DFT results

GaAlN2 (P3m1)
functional: PET-OMat-S (machine-learned potential)
formation energy per atom: -0.98 eV atom⁻¹

tetragonal Sc₆HgAlC₂ (#123), -2.25% biaxial strain parallel to (001)
functional: LDA
electronic density of states near the Fermi level (within about 0.2 eV): 0.677 states/eV per atom

hexagonal PBr₃ (#173), -1% biaxial strain parallel to (0001)
functional: GLLB-SC
calculated minimum direct band gap: 4.844 eV

TiMoRu3Co3 (P4mm)
functional: PBEsol
formation energy per atom: -0.13 eV atom⁻¹